With DFT-HSE06, we obtain for C on O's site next to C on O's site in HfO2 in Pca21 (charge +1, spin 1/2, on the O site with 4 Hf at a mean 2.18 Å and the O site with 4 Hf at a mean 2.18 Å, about C1 symmetry, nucleus: Hf with 6 O at 2.02 to 2.26 Å and 1 C at 2.43 Å, 2.43 Å from the atom with the most spin) (remark: hardly checked against measurements for such a metal; the electron may be partly the host's own; the orbital term is left out, and may be large; the isotropic part lacks core polarization) a ¹⁷⁷Hf HFC principal value Aii (lowest in magnitude) of -11.3 MHz, a principal component of A(¹⁷⁷Hf) with the second-largest magnitude of -12.0 MHz and a largest-magnitude principal value of the ¹⁷⁷Hf hyperfine tensor of -13.2 MHz.